First-principles data

Task: estimate the optB86b-vdW on r2SCAN geometries result for Mo dissolved in IrSi (Pnma, No. 62) (chemical potentials bounded by the elemental phases or spontaneous vacancy formation, competing compounds not considered) (remark: the same calculation in r2SCAN missed its lab check; this route is in doubt).
Answer: equilibrium activation energy for diffusion by the Ir vacancy mechanism, relative to its most stable site (Ir-rich limit) 4.50 eV and Si-rich equilibrium activation enthalpy of diffusion via V_Ir, with its most stable site as the zero of energy 2.95 eV

Q: What does RPBE on r2SCAN geometries give for dissolved Pd in IrO2 (P42/mnm) (rich limits set by the pure elements or spontaneous vacancies, ignoring other compounds) (remark: the same calculation in r2SCAN missed its lab check; this route is in doubt)?
A: The equilibrium activation energy for diffusion by the Ir vacancy mechanism, relative to its most stable site (Ir-rich limit) is 6.01 eV and the O-rich equilibrium activation enthalpy of diffusion via V_Ir, with its most stable site as the zero of energy is 4.18 eV.